With rev-vdW-DF2, we obtain for a neutral missing sulfur atom (v_S) (site 3 of 4) in trigonal GeSb4S7 in P-3m1, no. 164 (36-atom supercell, referenced to the pure elements) a formation enthalpy of 1.4 eV.

Calculations on a neutral gallium antisite on the silicon site (Ga_Si) (site 2 of 2) in rhombohedral CuGaSi2O6 in R3, no. 146 (40-atom supercell, referenced to the pure elements) with PBEsol+D3(BJ) (remark: doubtful: it includes the strain energy of another functional's geometry) yield a formation enthalpy of 2.3 eV.

Calculations on a neutral missing nitrogen atom (v_N) (site 2 of 4) in monoclinic yttrium scandium indium nitride Y4Sc3InN8 in P2/m, no. 10 (32-atom supercell, referenced to the pure elements) with PET-OMat-S (machine-learned potential) yield a formation enthalpy of 3.6 eV.

With DFT (r2SCAN), we obtain for neutral oxygen at an interstitial site (O_i) in tetragonal lithium palladium hydride LiPdH in P4/mmm, no. 123 (48-atom supercell, referenced to the pure elements) a formation enthalpy of -2.7 eV.